DFT results

compound	symmetry	system	method	result
HfRuI2Br4	C2/m	-	LDA	mean electron effective mass 0.56 electron masses
trigonal CaZrTeO6	No. 149	-	PBEsol	volume 13.6 Å³ per atom
cubic K2NaIrH6	No. 225	(110) in-plane biaxial strain of -0.8%	DSH	calculated band gap 5.94 eV
tetragonal LuMo5	No. 123	uniaxial [100] strain of +1%	PBEsol	lowest optical phonon at the zone centre (negative if imaginary) 70.31 cm⁻¹